First-principles data

TiIrSi (Pnma) / DFT-r2SCAN / theoretical VBM–CBM gap 0.0 eV